Simulation summary

1. Ca-Pd-Au compound Ca₃Pd₇Au₂ (R3̄m): r2SCAN Pd 4d orbital occupancy per atom 9.5, barycentre of the filled part of the Pd 4d band referenced to the Fermi energy -2.56 eV, Au 5d orbital occupancy per atom 9.8, barycentre of the filled part of the Au 5d band referenced to the Fermi energy -4.36 eV
2. Y-Ru-Sn compound Y₃Ru₂Sn₇ (Cmmm): r2SCAN Sn 5p orbital occupancy per atom 2.7, barycentre of the filled part of the Sn 5p band referenced to the Fermi energy -3.15 eV
3. Cs2Cd3Br8 (C2/m): r²SCAN+rVV10 Cs 5p orbital occupancy per atom 6.0, VBM-referenced center of mass of the occupied Cs 5p partial DOS -6.68 eV, Cd 4d orbital occupancy per atom 10, VBM-referenced center of mass of the occupied Cd 4d partial DOS -6.92 eV, Br 4p orbital occupancy per atom 5.7, VBM-referenced center of mass of the occupied Br 4p partial DOS -1.16 eV
4. Mn5Ru6Ge (Cmmm): r2SCAN Ge 4p orbital occupancy per atom 2.9, barycentre of the filled part of the Ge 4p band referenced to the Fermi energy -4.36 eV
5. Gd2SiAt2 (P-3m1): r²SCAN+rVV10 At 6p orbital occupancy per atom 5.2, VBM-referenced center of mass of the occupied At 6p partial DOS -2.99 eV
6. La-Rh-Bi compound LaRhBi (P6̄2m): r2SCAN La 5d orbital occupancy per atom 2.1, barycentre of the filled part of the La 5d band referenced to the Fermi energy -2.61 eV, La 4f orbital occupancy per atom 0.2, barycentre of the filled part of the La 4f band referenced to the Fermi energy -1.90 eV, Rh 4d orbital occupancy per atom 8.4, barycentre of the filled part of the Rh 4d band referenced to the Fermi energy -2.32 eV
7. titanium tantalum phosphide (TiTa₂P) (Cmcm): r2SCAN Ti 3d orbital occupancy per atom 2.9, barycentre of the filled part of the Ti 3d band referenced to the Fermi energy -1.59 eV, Ta 5d orbital occupancy per atom 4.2, barycentre of the filled part of the Ta 5d band referenced to the Fermi energy -2.36 eV, P 3p orbital occupancy per atom 3.6, barycentre of the filled part of the P 3p band referenced to the Fermi energy -5.04 eV
8. V-Pd-Zn compound V₂Pd₉Zn (P4/mmm): r2SCAN V 3d orbital occupancy per atom 3.7, barycentre of the filled part of the V 3d band referenced to the Fermi energy -2.04 eV, Pd 4d orbital occupancy per atom 9.3, barycentre of the filled part of the Pd 4d band referenced to the Fermi energy -2.96 eV, Zn 3d orbital occupancy per atom 10, barycentre of the filled part of the Zn 3d band referenced to the Fermi energy -6.97 eV
9. NiNb2O6 (P1): r²SCAN+U Ni 3d orbital occupancy per atom 8.2, VBM-referenced center of mass of the occupied Ni 3d partial DOS -2.61 eV, Nb 4d orbital occupancy per atom 2.5, VBM-referenced center of mass of the occupied Nb 4d partial DOS -4.48 eV, O 2p orbital occupancy per atom 4.9, VBM-referenced center of mass of the occupied O 2p partial DOS -3.19 eV
10. La-Co-Al compound LaCoAl₃ (Pnma): r2SCAN La 5d orbital occupancy per atom 2.4, barycentre of the filled part of the La 5d band referenced to the Fermi energy -2.14 eV, La 4f orbital occupancy per atom 0.2, barycentre of the filled part of the La 4f band referenced to the Fermi energy -1.34 eV, Co 3d orbital occupancy per atom 8.0, barycentre of the filled part of the Co 3d band referenced to the Fermi energy -1.78 eV
11. strontium silver uranium sulfide (Sr₂Ag₂US₆) (C2/m): r²SCAN+rVV10 Ag 4d orbital occupancy per atom 9.8, VBM-referenced center of mass of the occupied Ag 4d partial DOS -3.66 eV, U 6d orbital occupancy per atom 2.9, U 5f orbital occupancy per atom 2.8, VBM-referenced center of mass of the occupied U 5f partial DOS -1.61 eV, S 3p orbital occupancy per atom 4.8
12. Mg-Mn-Pd compound Mg₂MnPd₈ (C2/m): r2SCAN Mn 3d orbital occupancy per atom 5.4, barycentre of the filled part of the Mn 3d band referenced to the Fermi energy -3.01 eV, Pd 4d orbital occupancy per atom 9.5, barycentre of the filled part of the Pd 4d band referenced to the Fermi energy -2.53 eV